## LiNbO3-type zinc metagermanate [R3c, No. 161], +2% biaxial strain in the (10-10) plane
GGA-PBE results
electron band mass: 0.19 m0

## Al5As3P2 [R3m, No. 160], +1% biaxial strain in the (0001) plane, other dimensions held
r²SCAN results
electron band mass: 0.33 m0

## hexagonal yttrium oxide sulfide [P-3m1, No. 164]
GGA-PBE results
electron band mass: 0.68 m0

## KLiNb2O6 [R3m], R3m order with 70% unlike pairs
RPBE results
electron band mass: 2.73 m0

## orthorhombic chromium(III) vanadate [Cmcm, No. 63]
r²SCAN results
remark: not the ground state
electron band mass: 2.04 m0

## AlIn3N4 [Pc, No. 7]
DFT-LDA results
electron band mass: 0.09 m0

## Ge2N2O [Cmc21, No. 36]
DFT-LDA results
electron band mass: 0.37 m0

## Br6Cs3P [Fm-3m, No. 225]
GGA-PBE results
electron band mass: 0.55 m0

## LiBiTi2O6 [Pmm2], +1.2% uniaxial strain along [100]
GGA-PBE results
remark: doubtful
electron band mass: 1.41 m0

## BeCdTe3Zn [P3m1, No. 156]
GGA-PBE results
electron band mass: 0.10 m0

## CdI2-type hafnium(IV) sulfide, +1% uniaxial strain along [1-100]
GLLB-SC results
remark: doubtful
electron band mass: 0.62 m0

## GeO4Si [P21, No. 4], +0.75% biaxial strain in the (001) plane
GGA-PBEsol results
electron band mass: 0.57 m0